1. PtRhB2 in F222: AM05 (remark: doubtful: it includes the strain energy of another functional's geometry) mixing enthalpy with respect to I4/mmm PtB and I4/mmm RhB 5.037 meV/atom